crystal; symmetry; case; functional; remark; result
WMo; Pmmm; Zr replacing W (next to 4 Mo and 4 W), x_Zr = 25%; PBE; -; near-Fermi-level density of states (DOS, window half-width ≈ 0.4 eV) 0.522 states/eV per atom
VW; Pm-3m; -; WC; -; "near-Fermi-level density of states (DOS, window half-width ≈ 0.4 eV) 0.766 states/eV per atom; direction-averaged Drude plasma frequency 7.892 eV; ρ × λ (directional average) 5.888 10⁻¹⁶ Ω m²"
TaWMo5P7; P3m1; neutral Mo vacancy defect (site 3 of 5), calculated in a cell of 42 atoms; PBE; -; near-Fermi-level density of states (DOS, window half-width ≈ 0.4 eV) 0.414 states/eV per atom
C15 Mg2La; Fd-3m; Ag substituting for Mg, 1 in 16; SCAN; -; near-Fermi-level density of states (DOS, window half-width ≈ 0.4 eV) 0.881 states/eV per atom
GeSb2Se4; R-3m; -; r2SCAN+rVV10; -; near-Fermi-level density of states (DOS, window half-width ≈ 0.4 eV) 0.407 states/eV per atom
WTiMoS6; P3m1; -; LDA; -; near-Fermi-level density of states (DOS, window half-width ≈ 0.4 eV) 0.199 states/eV per atom
Ta2WMo; C2/m; Bi replacing W, x_Bi = 12.5%; vdW-DF; -; near-Fermi-level density of states (DOS, window half-width ≈ 0.4 eV) 0.711 states/eV per atom
stage-1 LiC6; -; neutral Li vacancy defect, calculated in a cell of 42 atoms; r2SCAN+D4; doubtful; near-Fermi-level density of states (DOS, window half-width ≈ 0.4 eV) 0.156 states/eV per atom